Calculated properties

- C dangling bond (backed by three Si, a C adatom over a second-layer C) with B in place of the C near the interface of SiO2 on the polar faces of 4H-SiC, 0.4 Å into the amorphous SiO2 from interface 1, the Si face, (0001), of 4H-SiC against SiO2: DFT-r2SCAN (remark: one site in one model; one charge is only metastable; the same calculation in HSE06 missed its lab check) (+2/+1) charge transition level above the VBM of 4H-SiC -0.33 eV, (+2/0) charge transition level above the VBM of 4H-SiC -0.29 eV, (+1/0) charge transition level above the VBM of 4H-SiC -0.25 eV, (0/-1) charge transition level above the VBM of 4H-SiC 3.40 eV